Calculated properties

BaP3W3 [P6_3/m]
functional: r2SCAN meta-GGA
D_calc: 8.54 g/cm³
cohesive energy per atom: 5.64 eV/atom
DOS(EF): 0.649 per eV per atom